Computed values

crystal; symmetry; theory; remark; result
cubic SrSnO3; Pm-3m; MACE-MPA-0 (machine-learned potential); -; compression modulus 140 GPa
ordered Hf0.5Zr0.5SiO4; #3; SevenNet-l3i5 (machine-learned potential); -; E_f -2.87 eV/atom
TaNb2N3; P-6m2; DFT-PBE; -; elastic stiffness coefficient c44 220.9 GPa
antiperovskite CNi3Zn; -; WC; -; near-Fermi-level density of states (DOS, window half-width ≈ 0.2 eV) 0.849 states/eV per atom
Al3Ru2Ti; #47; DFT-PBE; -; near-Fermi-level density of states (DOS, window half-width ≈ 0.4 eV) 0.582 states/eV per atom
Li3Pt; #225; DFT (LDA); without LO-TO splitting; top zone-centre optical mode 453 cm⁻¹
Cd4SeTe6Zn3; #160; HSEsol; -; computed VBM–CBM gap 1.17 eV
Hg2S3Zn; #156; Stillinger-Weber (force field); -; "Hill shear modulus 27.35 GPa; Hill-averaged Young's modulus 73.80 GPa; elastic stiffness coefficient c11 123.0 GPa; elastic stiffness coefficient c12 62.02 GPa; elastic stiffness coefficient c13 59.90 GPa; elastic stiffness coefficient c33 125.8 GPa"
TaVSe5; I4mm; DFT-PBEsol; doubtful; E_f -0.17 eV/atom
ThCr2Si2-type BaRu2As2; I4/mmm; MACE-MPA-0 (machine-learned potential); -; cell volume per atom 22.0 Å^3/atom
ZrSe2; P-3m1; MACE-MPA-0+D3(BJ) (machine-learned potential); -; cell volume per atom 24.6 Å^3/atom
GaAl7P8; R3m; PBE+D3; -; E_f -0.62 eV/atom